First-principles data

At the DFT-PBEsol level, silicon grain boundary diffusion in fcc iridium at the Σ9 (221)[1$\bar{1}$0] symmetric tilt GB (remark: the same calculation in r2SCAN missed its lab check) shows an E$_{segr}$ vs the solute in its ground-state site in bulk Ir (<0 = bound) of -0.59 eV.